Computed values

| crystal | theory | result |
|---|---|---|
| TiN/HfO₂ (2.75 nm)/SiO₂ (0.4 nm) stack with 1 Sc and 1 Ti in the cap plane, 3 vacancies in the oxygen plane, 4 vacancies in the contact plane and 1 C in the second plane | PBEsol | interfacial work of separation 8.25 J/m^2 |
| NiSi2 on Si, type B, 1/3 P in plane 0, doped to 3 × 10²⁰ cm⁻³ | PBEsol | interfacial work of separation 2.58 J/m^2 |
| MoC metal gate on 2.8 nm of HfO₂ over 0.7 nm of SiO₂ with 1 aluminum atom(s) in the capping plane and with 3 oxygen-plane and 4 contact-plane sites vacant | PBEsol rigid separation | interfacial work of separation 7.84 J/m^2 |
| HfN on 1.8 nm HfO2 and 0.7 nm SiO2, cap plane with 1 Al and 1 Sc, oxygen plane with 3 vacant, contact plane with 4 vacant | PBEsol rigid separation | interfacial work of separation 7.58 J/m^2 |
| TiC/2.1 nm HfO₂/0.7 nm SiO₂ gate stack with 2 Al in the cap plane, 3 vacancies in the oxygen plane, 4 vacancies in the contact plane, and 3 N and 1 O in the second plane | PBE | interfacial work of separation 7.47 J/m^2 |
| CoSi₂ in the type-B orientation on silicon with a substrate doping of 3 × 10²⁰ cm⁻³ | LDA | interfacial work of separation 3.24 J/m^2; depth of the Fermi level E_F inside the slab's energy bands 0.00 eV; log10 of the n-type specific contact resistance -9.02 Ω cm²; log10 of the p-type specific contact resistance -9.08 Ω cm² |
| WC electrode on the HfO₂/SiO₂ bilayer (2.6 nm/0.5 nm) with 1 C at the O plane and 1 Y at the cap plane | PBE | interfacial work of separation 5.96 J/m^2 |
| Ni-doped Ti Σ7(213̄0) GB | PBE | interfacial work of separation 3.34 J/m^2; GB segregation energy -0.911 eV per solute; E_seg (weakest-bound solute) -0.911 eV; excess free volume per unit boundary area 0.289 Å |
| Σ5(310) grain boundary in nickel with segregated boron | PBE | interfacial work of separation 4.10 J/m^2; GB segregation energy -1.41 eV per solute; grain boundary embrittling potency -0.682 eV per solute; E_seg (weakest-bound solute) -1.41 eV |
| Zr₃Si₅/Si interface with 1/3 ML Zn in plane 1 and a doping concentration of 3 × 10²⁰ cm⁻³ | LDA | interfacial work of separation 2.94 J/m^2; depth of the Fermi level E_F inside the slab's energy bands 0.00 eV; log10 of the n-type specific contact resistance -9.28 Ω cm²; log10 of the p-type specific contact resistance -8.82 Ω cm² |
| Ir Σ5(210) with Be and Hf | PBE | interfacial work of separation 4.95 J/m^2; GB segregation energy -1.40 eV per solute; grain boundary embrittling potency -0.329 eV per solute; E_seg (weakest-bound solute) -1.49 eV |